C$_{15}$H$_{18}$ClNO$_2$ in #2 by r2SCAN+rVV10 -> nearest neighbours (H–N) 1.02 Å, nearest neighbours (C–H) 1.08 Å, nearest neighbours (C–O) 1.22 Å, nearest neighbours (C–N) 1.37 Å, nearest neighbours (C–C) 1.38 Å, nearest neighbours (C–Cl) 1.74 Å
RbCoRhCl$_6$ in #5 by r2SCAN+U+rVV10 -> nearest neighbours (Rh–Cl) 2.35 Å, nearest neighbours (Co–Cl) 2.44 Å, nearest neighbours (Rb–Cl) 3.22 Å
Nb$_{15}$In in #221 by DFT (r2SCAN) -> nearest neighbours (Nb–Nb) 2.80 Å, nearest neighbours (Nb–In) 2.95 Å
La$_3$Ni$_2$RhSn$_3$ in #189 by DFT (r2SCAN) -> nearest neighbours (Rh–Sn) 2.80 Å, nearest neighbours (Ni–Sn) 2.86 Å, nearest neighbours (La–Ni) 3.07 Å